DFT results

Crystal & Case & Functional & Remark & 0 K thermochemical threshold energy [eV] \\
\hline
gas-phase dissociative electron attachment e⁻ + PdCp(NH2) → PdCp + NH2⁻ & - & ωB97M-V//ωB97X-D3(BJ) & not checked against measurements; a structure keeps a stray imaginary mode & 1.40 \\
the gas-phase dissociative electron attachment e⁻ + NHMe → CH2=NH + H⁻ & parent molecule: methylaminyl radical & ωB97M-V//ωB97X-D3(BJ) & not checked against measurements & 0.56 \\
gas-phase dissociative electron attachment e⁻ + SiF3(OiPr) → SiF2(OiPr)⁻ + F & - & r2SCAN-D4//ωB97X-D3(BJ) & not checked against measurements & 5.05 \\
the gas-phase dissociative electron attachment e⁻ + SiH3(SH) → SiH2(SH) + H⁻ & - & PBE0-D3(BJ)//ωB97X-D3(BJ) & not checked against measurements & 3.02 \\
the gas-phase dissociative electron attachment e⁻ + SiH2I → SiHI⁻ + H & - & B2GP-PLYP-D3(BJ)//ωB97X-D3(BJ) & not checked against measurements & 1.05 \\
gas-phase dissociative ionization e⁻ + RhMeCl2 → RhMeCl + Cl⁺ + 2 e⁻ & - & B2GP-PLYP-D3(BJ)//ωB97X-D3(BJ) & not checked against measurements; a ground state's spin is unsure & 15.75 \\
the gas-phase dissociative electron attachment e⁻ + Rh(acac)(cod) → Rh(cod) + acac⁻ & acac: acetylacetonato, cod: 1,5-cyclooctadiene & B2GP-PLYP-D3(BJ)//ωB97X-D3(BJ) & not checked against measurements & 1.70 \\
EI fragmentation Ru(OH)$_{4}$ + e⁻ → [OH]⁺ + Ru(OH)$_{3}$ + 2e⁻ (gas phase) & - & B2GP-PLYP-D3(BJ)//ωB97X-D3(BJ) & not checked against measurements & 15.85 \\